InMgBr$_{3}$ (space group Pnma, no. 62) by r2SCAN+rVV10 (remark: without LO-TO splitting) -> highest optical phonon frequency at Γ 294 cm^-1